{"formula": "tantalum molybdenum oxide Ta₂MoO₆", "sg": "P3̄1m", "xc": "r2SCAN+U", "1D u_rms(Ta) at 0 K [angstrom]": 0.028, "1D u_rms(Mo) at 0 K [angstrom]": 0.031, "1D u_rms(O) at 0 K [angstrom]": 0.052}
{"formula": "manganese titanium oxide MnTiO₃", "sg": "Cmcm", "xc": "r2SCAN+U", "1D u_rms(Mn) at 0 K [angstrom]": 0.045, "1D u_rms(Ti) at 0 K [angstrom]": 0.040, "1D u_rms(O) at 0 K [angstrom]": 0.064}
{"formula": "La2YSbO7", "sg": "Imma", "xc": "r²SCAN", "1D u_rms(La) at 0 K [angstrom]": 0.035, "1D u_rms(Y) at 0 K [angstrom]": 0.034, "1D u_rms(Sb) at 0 K [angstrom]": 0.028, "1D u_rms(O) at 0 K [angstrom]": 0.058}
{"formula": "CaCuAs₂O₇", "sg": "P2₁/c", "xc": "r²SCAN", "1D u_rms(Ca) at 0 K [angstrom]": 0.051, "1D u_rms(Cu) at 0 K [angstrom]": 0.042, "1D u_rms(As) at 0 K [angstrom]": 0.036, "1D u_rms(O) at 0 K [angstrom]": 0.061}